Calculated properties

Compound  Case  Theory  Theoretical E_gap [eV]
alpha-magnesium hydride  -0.5% axial strain in the [110] direction  AM05  3.47